Calculated properties

Zr2NiIr (space group Pmn21)
functional: r²SCAN
L* (CIELAB colour): 79
CIELAB a*: -2
yellowness (b*): 5
CIE 1976 a,b chroma: 5

Ir2CrAl (space group I4/mmm)
functional: r²SCAN
L* (CIELAB colour): 80
CIELAB a*: -2
yellowness (b*): -1
CIE 1976 a,b chroma: 2

Sc2WRh5B2 (space group P4/mbm)
functional: r²SCAN
L* (CIELAB colour): 73
CIELAB a*: 1
yellowness (b*): -4
CIE 1976 a,b chroma: 4

Pd9AuZn2 (space group P4/mmm)
functional: r²SCAN
L* (CIELAB colour): 84
CIELAB a*: 1
yellowness (b*): 3
CIE 1976 a,b chroma: 3